formula  symmetry  theory  remark  energy of mixing ΔE_mix (reference states: NbRhP and NbRhAs, both in space group Pnma) [meV per atom]
AsNb2PRh2  P2_1/m, No. 11  optB86b-vdW  doubtful: it includes the strain energy of another functional's geometry  0.292